Calculated properties

TaWC2 (R-3m) was studied in revPBE, where its calculated VBM–CBM gap equals 0.00 eV.

Within HSEsol, jervisite (ScNaSi₂O₆) is found to have a calculated VBM–CBM gap of 7.01 eV.

rhombohedral ordered Cd₀.₅Zn₀.₅SnO₃ (R3) (on the lattice of CdZnGe2O6) was studied in r²SCAN, where its calculated VBM–CBM gap equals 2.62 eV.

trigonal ordered AlAs₀.₅Sb₀.₅ (P3m1) was studied in PBE0, where its calculated VBM–CBM gap equals 1.71 eV.